Task: estimate the r2SCAN shifted to the HSE06 gap result for Cs3(HPO4)(H2PO4) in Cm.
Answer: refractive index n$_{b}$ at 589 nm 1.57, 589 nm refractive index along an indicatrix axis inclined at 40° to a 1.57 and refractive index at 21° from [001] at a wavelength of 589 nm 1.60

Task: estimate the r2SCAN+rVV10 result for orthorhombic C$_{18}$H$_{10}$N$_{2}$SSe in No. 31.
Answer: electric field gradient (EFG) V$_{zz}$ at nitrogen nuclei -9.36 ×10²¹ V/m², EFG asymmetry parameter η at the N site 0.28, N NQCC (absolute value) 4.63 MHz, highest NQR transition frequency for N 3.79 MHz, electric field gradient (EFG) V$_{zz}$ at selenium nuclei -54.7 ×10²¹ V/m² and EFG asymmetry parameter η at the Se site 0.55

Task: estimate the r2SCAN+U result for Rb2UF6 in Cmcm.
Answer: 4p-projected electron count per Rb site in the occupied bands 6.0, mean energy of the filled rubidium 4p states measured from the valence band edge -10.12 eV, 6d-projected electron count per U site in the occupied bands 1.2, mean energy of the filled uranium 6d states measured from the valence band edge -5.63 eV, 5f-projected electron count per U site in the occupied bands 2.6 and mean energy of the filled uranium 5f states measured from the valence band edge -1.14 eV

Q: What does r2SCAN give for ScNiCu4 in F-43m?
A: The imaginary part of the dielectric constant due to interband transitions at 0.5 eV is 112, the imaginary part of the dielectric constant due to interband transitions at 0.75 eV is 38, the imaginary part of the dielectric constant due to interband transitions at 1 eV is 23, the imaginary part of the dielectric constant due to interband transitions at 1.25 eV is 34, the imaginary part of the dielectric constant due to interband transitions at 1.5 eV is 20 and the imaginary part of the dielectric constant due to interband transitions at 2 eV is 20.